DFT (r2SCAN) gives tetragonal HoRh₂Si₂ (I4/mmm, No. 139) an E_f of -1.2 eV atom⁻¹.
DFT (r2SCAN) predicts that ScNiP (Pnma) has an E_f of -1.3 eV atom⁻¹.
DFT (r2SCAN) gives orthorhombic Pt₃Si₂Y₂ (Pbam, No. 55) an E_f of -1.3 eV atom⁻¹.
r2SCAN+U gives triclinic As₂Co₂O₇ (P1, No. 1) an E_f of -1.1 eV atom⁻¹.
DFT (r2SCAN) predicts that tetragonal Bi₄CaLa₂Pt₃ (I-42d, No. 122) has an E_f of -0.9 eV atom⁻¹.
r2SCAN+rVV10 predicts that hexagonal BaK₂P₆ (P6/mmm, No. 191) has an E_f of -0.7 eV atom⁻¹.
r2SCAN+rVV10 gives hexagonal EuHgSn (P6₃mc, No. 186) an E_f of -0.7 eV atom⁻¹.
DFT (r2SCAN) predicts that triclinic Ac₄Cu₃O₁₂Te (P-1, No. 2) has an E_f of -2.4 eV atom⁻¹.
DFT-PBE predicts that Cs2O (Pa-3) has an E_f of -0.9 eV atom⁻¹. Experimentally, Cs2O (R-3m) has a formation enthalpy of -82.1 kcal/mol (298 K).
DFT-PBE gives SrGeN2 (I-42d) an E_f of -0.5 eV atom⁻¹.
DFT-PBE predicts that tetragonal AgS₂Y (I4₁md, No. 109) has an E_f of -1.3 eV atom⁻¹.
DFT (r2SCAN) gives rhombohedral AsAu₂Cs (R-3m, No. 166) an E_f of -0.4 eV atom⁻¹.
DFT (r2SCAN) gives tetragonal AlF₄Pb₂ (I4/mmm, No. 139) an E_f of -2.6 eV atom⁻¹.
DFT (r2SCAN) gives hexagonal CdNi₄Zr (P6₃mc, No. 186) an E_f of -0.3 eV atom⁻¹.
DFT (r2SCAN) gives orthorhombic Br₃KMg (Pnma, No. 62) an E_f of -1.8 eV atom⁻¹.
DFT (LDA) predicts that rhombohedral As₃Mg₈Se₇Zr₂ (R-3m, No. 166) has an E_f of -1.2 eV atom⁻¹.
DFT (r2SCAN) predicts that rhombohedral As₃Lu₂Ni₁₄ (R3m, No. 160) has an E_f of -0.3 eV atom⁻¹.
PBE+U predicts that orthorhombic CrFO₃V (Amm2, No. 38) has an E_f of -2.6 eV atom⁻¹.
DFT (r2SCAN) predicts that tetragonal B₂Ir₇Lu₃ (I4/mmm, No. 139) has an E_f of -0.6 eV atom⁻¹.
DFT (r2SCAN) gives Os2WGe (Fm-3m) an E_f of 0.5 eV atom⁻¹.
hybrid DFT (HSE06) gives thortveitite-type Mg2As2O7 (C2/m) an E_f of -1.9 eV atom⁻¹.
r2SCAN+U gives orthorhombic CoF₆MnNi (Cmmm, No. 65) an E_f of -2.5 eV atom⁻¹.
r2SCAN+rVV10 gives cubic MgSe₄Zn₃ (P-43m, No. 215) an E_f of -1.0 eV atom⁻¹.
DFT (r2SCAN) gives hexagonal Ba₄S₃Sb₃U₂ (P-6m2, No. 187) an E_f of -1.6 eV atom⁻¹.
DFT (r2SCAN) predicts that TiO2 (Pmmn) (no spin) has an E_f of -3.2 eV atom⁻¹. As measured, TiO2 (phase not stated) has a formation enthalpy of -944.7 kJ/mol (298 K).
DFT (r2SCAN) gives ThRu3Si2 (P6/mmm) an E_f of -0.8 eV atom⁻¹.
r2SCAN0 predicts that monoclinic AlKO₈Si₃ (Cm, No. 8) has an E_f of -3.0 eV atom⁻¹. In experiments on AlKO8Si3 (K-feldspar), the formation enthalpy is -3971 kJ/mol.
DFT (r2SCAN) predicts that tetragonal ClFeO₃Sr₂ (P4/nmm, No. 129) has an E_f of -2.6 eV atom⁻¹.
r2SCAN+D4 gives orthorhombic Br₂Hg (Pbca, No. 61) an E_f of -0.5 eV atom⁻¹. As measured, Br2Hg (Cmc21) has a formation enthalpy of -169.5 kJ/mol (single crystal, 298 K).
r2SCAN+U gives monoclinic CrF₇KMo (Cm, No. 8) an E_f of -2.9 eV atom⁻¹.
r2SCAN+U gives cubic BiCl₆Cs₂ (Fm-3m, No. 225) an E_f of -1.6 eV atom⁻¹.
HSEsol gives monoclinic Ge₂Se₅Tl₂ (C2/c, No. 15) an E_f of -0.4 eV atom⁻¹.